Simulation summary

[ωB97M(2) with measured sublimation enthalpies] the reaction RuO4(g) + 4 CH3CH(CH3)OH(g) → Ru(s) + 4 CH3C(CH3)O(g) + 4 H2O(g) (remark: the same calculation in ωB97M-V missed its lab check): reaction enthalpy at 298 K = -4.87 eV
[HISS + transition-state theory with r2SCAN prefactors] missing oxygen atom in amorphous In-Ga-Zn oxide with In, Ga and Zn in the atomic ratio 10:1:1, sample #2, 177 atoms (remark: a learned potential made the glass; not checked against measurements; the highest saddle's energy is only estimated): activation energy of the defect's diffusivity (charge +2, 100 to 400 °C) = 1.40 eV, log10 of the diffusivity's Arrhenius prefactor in cm²/s (charge +2, 100 to 400 °C) = -2.1
[transition-state theory on optB88-vdW//r2SCAN+rVV10] clean (110)-oriented NiAl surface, HfCl4 adsorbed on a full inhibitor layer of aniline (bound by aniline → C6H6N* + ½ H2; 4.3 per nm²), lateral cell area 0.92 nm², under 10 Pa of gas (remark: not checked against measurements; with estimated vibrations): log10 of the equilibrium fractional coverage by the intact molecule, ignoring reactions (250 °C) = -8.6
[GGA-PBEsol] Gd-substituted wurtzite AlN (8.33% cation-site substitution), (0001) film, -3% biaxial strain, one Al44Gd4N48 SQS, lowest-barrier unconstrained switching path found, 48 f.u. (remark: not checked against measurements): switching barrier = 74.4 meV per formula unit
[transition-state theory on r2SCAN+rVV10] porous organosilicate glass (SiCOH) with two methyl groups to three Si (modelled as Si27C18O45H54), one Xe atom, at one cell's bottleneck, centred 2.45 Å from the nearest atom of the undisturbed glass, closest contact Xe to H 2.88 Å (remark: not checked against measurements; the glass is a bond-switching model; the top is approximate, as no saddle converged; uncertain by an order of magnitude or more; a real film may be far more permeable): log10 of the permeability in mol/(m s Pa) (that cell's, dilute gas, 25 °C) = -12.7, log10 of the permeability in mol/(m s Pa) (that cell's, dilute gas, 200 °C) = -13.0, log10 of the permeability in mol/(m s Pa) (that cell's, dilute gas, 400 °C) = -13.2
[PBEsol at r2SCAN's lattice] 4H-SiC [P63mc], B on Si's site next to interstitial C, 4H polytype, charge +1, Cs symmetry: bond length B-C (the shortest at the defect) = 1.464 Å
[HSE06 ΔSCF on r2SCAN geometries] amorphous phase of In-Ga-Zn-O with 3:1:1 cation stoichiometry, In atom (with a share of the trapped electrons; neighbours O at 2.10, 2.16, 2.16, 2.18 and 2.52 Å; nearest metal Ga at 3.19 Å; 2.14 Å from the defect) at an O vacancy (charge 0; the missing O was bonded to 3 In and 1 Ga; nearest metals In at 2.1 Å, In at 2.1 Å, Ga at 2.2 Å, In at 2.4 Å and In at 2.6 Å) (remark: not checked against measurements; a learned potential made the glass; it may ionize in a larger cell): core-level In 3d binding-energy shift (relative to its element's mean in the defect-free film) = -0.51 eV
[harmonic transition-state theory on r2SCAN+rVV10//rev-vdW-DF2] surface reaction CH3CCH3_ads → CH3CCH2_ads + H_ads on NiSi(111), Ni/Si termination (remark: the same calculation in rev-vdW-DF2 missed its lab check on barriers): log10 of the forward rate constant in s⁻¹ (200 °C) = 4.5, log10 of the forward rate constant in s⁻¹ (300 °C) = 6.1, log10 of the forward rate constant in s⁻¹ (400 °C) = 7.2, log10 of the backward rate constant in s⁻¹ (300 °C, per site at unit coverages) = -4.2